DFT results

ZrSn4O10 [P-1] was studied in py-sc-fermi, on r2SCAN's energies with HSE06's band edges, where its log10 of the free electrons per cm³ at 300 K equals 17.1, its Fermi level at 300 K, below the conduction-band bottom equals 0.09 eV and its log10 of the dissolved donor atoms per cm³ equals 20.7.
rhombohedral Sr3WO6 [R-3] was studied in py-sc-fermi, on r2SCAN's energies with HSE06's band edges, where its log10 of the free electrons per cm³ at 300 K equals 6.5, its Fermi level at 300 K, below the conduction-band bottom equals 0.81 eV and its log10 of the dissolved donor atoms per cm³ equals 20.2.
orthorhombic CaZrO3 was studied in py-sc-fermi, on r2SCAN's energies with HSE06's band edges, where its log10 of the free electrons per cm³ at 300 K equals 12.2, its Fermi level at 300 K, below the conduction-band bottom equals 0.42 eV and its log10 of the dissolved donor atoms per cm³ equals 19.6.
Within py-sc-fermi, on r2SCAN's energies with HSE06's band edges, tetragonal MgZnSnO4 [P4_122] (put: donor, on: cation, density: saturated, kelvin: 300, level: hse06-edges) is found to have a log10 of the free electrons per cm³ at 300 K of 15.3, a log10 of the dissolved donor atoms per cm³ of 18.9 and a Fermi level at 300 K, below the conduction-band bottom of 0.20 eV.
CaGeO3 [Cmcm] was studied in py-sc-fermi, on r2SCAN's energies with HSE06's band edges (remark: or less), where its log10 of the free electrons per cm³ at 300 K equals 0.00.
Within py-sc-fermi, on r2SCAN's energies with HSE06's band edges, cubic ZnBe3Te4 [P-43m] (remark: perhaps far too low) is found to have a log10 of the free electrons per cm³ at 300 K of 0.00.